Simulation summary

Q: What does DFT-PBEsol give for Ag2CaGeO4 (space group I-42m) (+2.4% uniaxial strain along [100], other dimensions held)?
A: The strain energy per atom is 2.764 meV per atom and the uniaxial stress (tension positive) is 2.792 GPa.

Q: What does optB86b-vdW give for 1T-HfSe2 (-3% biaxial strain in the (0001) plane)?
A: The strain energy per atom is 20.73 meV per atom and the average in-plane stress (σ_xx + σ_yy)/2 (tensile > 0) is -4.377 GPa.

Q: What does DFT-PBEsol give for 8H-ZnS (-4.5% biaxial strain in the (0001) plane, other dimensions held)?
A: The strain energy per atom is 52.07 meV per atom and the average in-plane stress (σ_xx + σ_yy)/2 (tensile > 0) is -10.27 GPa.

Q: What does revPBE+D3(BJ) give for a nanosheet of ZnPbTe2 (+0.5% biaxial strain in its plane)?
A: The strain energy per atom is 0.361 meV per atom and the average in-plane stress (tensile positive) is 0.306 N/m.